DFT results

According to LC-ωPBE-D3(BJ)/SMD//B3LYP-D4, HF-mediated Si–O bond scission in the SiO2 model cluster Si(OH)2F-OSi(OH)3 in water (1 extra explicit H2O, 1 M etchant, associative mechanism) (remark: this method missed its lab check) has a relative Gibbs energy of TS4 (Si-O bond breaking, 25 °C, separated reactants set to zero) of 39.6 kJ mol⁻¹ and a G(product complex) − G(separated reactants) at 25 °C of 17.4 kJ mol⁻¹.
At the LC-ωPBE-D3(BJ)/SMD//B3LYP-D4 level, the aqueous cleavage of the Si-N bond of Si(NH2)2(OH)-NHSiH3 (a cluster model of silicon nitride) by water (2 further explicit waters, in pure water, associative path) (remark: this method missed its lab check) shows a relative Gibbs energy of TS4 (Si-N bond breaking, 25 °C, separated reactants set to zero) of 35.3 kJ mol⁻¹ and a G(product complex) − G(separated reactants) at 25 °C of -31.3 kJ mol⁻¹.
At the LC-ωPBE-D3(BJ)/SMD//B3LYP-D4 level, Ti-O cleavage by aqueous HO2⁻ (O-O bond preserved) in a Ti(OH)3-OTi(OH)3 cluster representing TiO2 (3 additional explicit water molecules, 1 M etchant, pathway in which the metal first binds the incoming group) (remark: this method missed its lab check; includes the metal's uptake of water; the metal may hold too few waters; forms with a further bridge, which can be much lower, were left out) shows a relative Gibbs energy of TS4 (Ti-O bond breaking, 25 °C, separated reactants set to zero) of -33.0 kJ mol⁻¹.
At the ωB97M-V/SMD//B3LYP-D4 level, H3PO4-assisted hydrolysis of the Si–O bond in SiF3-OH in water (3 additional explicit water molecules, 1 M etchant, associative mechanism) (remark: this method missed its lab check) shows a relative Gibbs energy of TS4 (Si-O bond breaking, 25 °C, separated reactants set to zero) of 27.5 kJ mol⁻¹ and a G(product complex) − G(separated reactants) at 25 °C of 10.0 kJ mol⁻¹.